DFT results

## EuNb2O6 (space group Pnma, No. 62)
r²SCAN results
average atomic basin volume of europium from Bader analysis: 16.7 Å3
average atomic basin volume of niobium from Bader analysis: 9.2 Å3
average atomic basin volume of oxygen from Bader analysis: 13.5 Å3

## BaGd2Cl8 (space group C2/m, No. 12)
r2SCAN+rVV10 shifted to the HSE06 gap results
refractive index at 40° from [001] at a wavelength of 589 nm: 1.86
n(589 nm) at 28° from the a axis: 1.89
RI at 589 nm (along b): 1.90

## La7Pt5In6Ge3 (space group P-6, No. 174)
r²SCAN results
D(EF): 0.47 per eV per atom

## Zn6Ga5 (space group C2/m, No. 12)
r²SCAN results
R at λ = 450 nm: 86 %
R at λ = 550 nm: 86 %
R at λ = 633 nm: 85 %
R at λ = 650 nm: 85 %

## Sc2NiAuC (space group P4/mmm, No. 123)
r²SCAN results
mean imaginary dielectric constant ε₂ due to interband transitions at wavelengths of 800 to 2500 nm: 21

## RbTmSnBr6 (space group P312, No. 149)
r2SCAN+rVV10 shifted to the HSE06 gap results
ordinary index no at 589 nm (E ⊥ c): 2.00
refractive index for 589 nm light polarised parallel to the c-axis: 1.92

## La2PtGa8 (space group P4/mmm)
r²SCAN results
La 5d orbital occupancy per atom: 2.6
band center ε_5d − EF of occupied La states: -2.76 eV
La 4f orbital occupancy per atom: 0.2
band center ε_4f − EF of occupied La states: -1.50 eV
Pt 5d orbital occupancy per atom: 8.9
band center ε_5d − EF of occupied Pt states: -4.38 eV

## YPt2In (space group P21/m)
r²SCAN results
electric field gradient Vzz at Y: 0.69 ×10²¹ V/m²
yttrium electric field gradient (EFG) asymmetry parameter: 0.46
electric field gradient Vzz at In: -4.38 ×10²¹ V/m²
indium electric field gradient (EFG) asymmetry parameter: 0.40
magnitude of e²qQ/h at the In site: 81.7 MHz
In NQR frequency ν_NQR (highest line): 13.4 MHz

## V6PtGe (space group Pm-3, No. 200)
r²SCAN results
mean imaginary dielectric constant ε₂ due to interband transitions at wavelengths of 800 to 2500 nm: 54

## Y2SbO2 (space group I4/mmm, No. 139)
r²SCAN results
first-neighbor distance r(Y–O): 2.22 Å
first-neighbor distance r(Y–Sb): 3.50 Å

## La5IrGa2 (space group Pbam)
r²SCAN results
electric field gradient Vzz at Ga: 2.28 ×10²¹ V/m²
gallium electric field gradient (EFG) asymmetry parameter: 0.69
magnitude of e²qQ/h at the Ga site: 9.44 MHz
Ga NQR frequency ν_NQR (highest line): 5.08 MHz

## Ti2MnIr2AgAl2 (space group P-4m2, No. 115)
r²SCAN results
CIELAB lightness L*: 78
CIELAB red-green coordinate a*: -3
b* (CIELAB color): 1
chroma (C*ab): 3

## 10H-SiC (space group P3m1, No. 156)
r2SCAN + SOC results
VB spin splitting: 0.00 meV
spin splitting of the conduction band: 0.00 meV

## La2GaGe3 (space group Fmmm, No. 69)
r²SCAN results
E_f: -0.76 eV atom⁻¹

## Y6Si2BiTe3 (space group C2/m, No. 12)
r2SCAN+rVV10 results
ε″ (interband, 0.5 eV): 0.48
ε″ (interband, 0.75 eV): 0.30
ε″ (interband, 1 eV): 1.5
ε″ (interband, 1.25 eV): 6.9
ε″ (interband, 1.5 eV): 12
ε″ (interband, 2 eV): 10

## Mo3Ga8 (space group C2/m, No. 12)
r²SCAN results
average atomic basin volume of molybdenum from Bader analysis: 16.8 Å3
average atomic basin volume of gallium from Bader analysis: 14.4 Å3

## Fr5CuO2Te (space group P4/mmm, No. 123)
r2SCAN+rVV10 results
mean atomic volume: 38.9 Å3/atom

## Cs4K3NaBr8 (space group R-3m)
HSE06 results
computed energy gap: 5.41 eV

## C14H13NO4S (space group P21)
HSE06 results
computed minimum direct energy gap: 4.37 eV
computed band gap with SOC: 4.34 eV

## CaFeSn2O6 (space group P4_2/nmc, No. 137)
r2SCAN+U results
modulus of the Fe atomic spin moment with SO coupling: 3.42 μ_B
total spin magnetization with SOC: 4.00 μB per formula unit

## Ca2Rh3AuSn4 (space group P-4m2, No. 115)
r²SCAN results
mean atomic volume: 22.0 Å3/atom

## TaVPt2 (space group P4/mmm, No. 123)
r²SCAN results
average atomic basin volume of tantalum from Bader analysis: 13.2 Å3
average atomic basin volume of vanadium from Bader analysis: 10.1 Å3
average atomic basin volume of platinum from Bader analysis: 18.7 Å3

## K2TiO3 (space group Cmcm, No. 63)
HSE06 results
computed energy gap: 5.19 eV

## La6RuAg5 (space group Cmmm, No. 65)
r²SCAN results
mean atomic volume: 26.7 Å3/atom